| compound | space group | system | method | V/N [A^3/atom] |
|---|---|---|---|---|
| SnGe | P63/mmc | at 4.5 GPa | LDA | 21.5 |
| Rb2Na3VO4 | Ibam | - | PBE+U | 19.2 |
| GeCdZn4O6 | R3 | - | WC | 12.6 |
| WRe3B8 | Imm2 | - | PET-OMAD-S (machine-learned potential) | 9.1 |
| CuSnO2 | P4mm | - | PBE+D3(BJ) | 15.3 |
| Ba2SrTi3O9 | Cmmm | +2% (001) biaxial strain | rigid-ion Morse (force field) | 12.8 |
| ordered Cd0.5Mg0.5Se0.5Te0.5 | P4/mmm | - | LDA | 23.5 |
| Co3IrSi4 | R3 | - | r²SCAN | 11.3 |